Calculated properties

According to the Wannier-Mott model (on r²SCAN's masses and permittivity), high-pressure orthorhombic FeP$_4$ (remark: by the Wannier-Mott model) has a calculated binding energy of the exciton that the optical gap counts of 0.03 eV.
According to the Wannier-Mott model (on r²SCAN's masses and permittivity), Tm$_3$Cu$_3$Sb$_4$ in I$\bar{4}$3d (remark: by the Wannier-Mott model; 4f levels left out) has a calculated binding energy of the exciton that the optical gap counts of 0.01 eV.
According to the Wannier-Mott model (on r²SCAN's masses and permittivity), Zn4TeSe2S in I-42m (remark: by the Wannier-Mott model) has a calculated binding energy of the exciton that the optical gap counts of 0.03 eV.
According to the Wannier-Mott model (on r²SCAN's masses and permittivity), SrSn$_3$Se$_4$ in R$\bar{3}$m (remark: by the Wannier-Mott model) has a calculated binding energy of the exciton that the optical gap counts of 0.00 eV.
At the the Wannier-Mott model (on r²SCAN's masses and permittivity) level, InGa$_3$N$_4$ in Cm (remark: by the Wannier-Mott model) shows a calculated binding energy of the exciton that the optical gap counts of 0.04 eV.
According to the Wannier-Mott model (on r²SCAN's masses and permittivity), orthorhombic FeSi$_2$ (remark: by the Wannier-Mott model) has a calculated binding energy of the exciton that the optical gap counts of 0.01 eV.
According to the Wannier-Mott model (on r²SCAN's masses and permittivity), BaSn$_3$O$_4$ in P$\bar{6}$2c (remark: by the Wannier-Mott model) has a calculated binding energy of the exciton that the optical gap counts of 0.15 eV.
According to the Wannier-Mott model (on r²SCAN's masses and permittivity), GeSi$_7$ in P$\bar{4}$3m (remark: by the Wannier-Mott model) has a calculated binding energy of the exciton that the optical gap counts of 0.01 eV.
At the the Wannier-Mott model (on r²SCAN's masses and permittivity) level, Sc2S3 in Fddd (remark: by the Wannier-Mott model) shows a calculated binding energy of the exciton that the optical gap counts of 0.06 eV.
At the the Wannier-Mott model (on r²SCAN's masses and permittivity) level, beta-TaON in P2$_1$/c (remark: by the Wannier-Mott model) shows a calculated binding energy of the exciton that the optical gap counts of 0.10 eV.
According to the Wannier-Mott model (on r²SCAN's masses and permittivity), MgCd3Te4 in P-43m (remark: by the Wannier-Mott model) has a calculated binding energy of the exciton that the optical gap counts of 0.03 eV.
At the the Wannier-Mott model (on r²SCAN's masses and permittivity) level, KGe$_3$AsP$_2$ in Pmc2$_1$ (remark: by the Wannier-Mott model) shows a calculated binding energy of the exciton that the optical gap counts of 0.07 eV.
According to the Wannier-Mott model (on r²SCAN's masses and permittivity), Tl$_2$SeS in Fmmm (remark: by the Wannier-Mott model) has a calculated binding energy of the exciton that the optical gap counts of 0.03 eV.
According to the Wannier-Mott model (on r²SCAN's masses and permittivity), Ba2BiInS5 in Cmc21 (remark: by the Wannier-Mott model) has a calculated binding energy of the exciton that the optical gap counts of 0.12 eV.
At the the Wannier-Mott model (on r²SCAN's masses and permittivity) level, chalcopyrite AgInS2 in I-42d (remark: by the Wannier-Mott model) shows a calculated binding energy of the exciton that the optical gap counts of 0.03 eV.
At the the Wannier-Mott model (on r²SCAN's masses and permittivity) level, BiSb$_3$S$_6$ in Pmc2$_1$ (remark: by the Wannier-Mott model) shows a calculated binding energy of the exciton that the optical gap counts of 0.03 eV.
According to the Wannier-Mott model (on r²SCAN's masses and permittivity), KBaBiWO6 in F-43m (remark: by the Wannier-Mott model) has a calculated binding energy of the exciton that the optical gap counts of 0.11 eV.
According to the Wannier-Mott model (on r²SCAN's masses and permittivity), BaInAlTe$_4$ in I222 (remark: by the Wannier-Mott model) has a calculated binding energy of the exciton that the optical gap counts of 0.08 eV.
According to the Wannier-Mott model (on r²SCAN's masses and permittivity), Cu2GaAlS4 in I-4 (remark: by the Wannier-Mott model) has a calculated binding energy of the exciton that the optical gap counts of 0.06 eV.
At the the Wannier-Mott model (on r²SCAN's masses and permittivity) level, In2Ge2O7 in Fd-3m (remark: by the Wannier-Mott model) shows a calculated binding energy of the exciton that the optical gap counts of 0.14 eV.